Simulation summary

Q: What does HSE06 ΔSCF on r²SCAN+rVV10 geometries give for a surface Al atom (bonded to 3 O, and to F of the adsorbate; 0.3 Å above the adsorbate-free surface's top heavy atom) beside intact adsorbed WF6 on bare α-Al2O3(0001) (coverage 0.73 per nm²) (remark: its lab check passed, but had no case like this; partly dissociated, with a bond stretched by over 18%; at best metastable, as a reacted form is lower; a bond of the surface opens)?
A: The Al 2p3/2 BE shift from the substrate signal is 0.22 eV.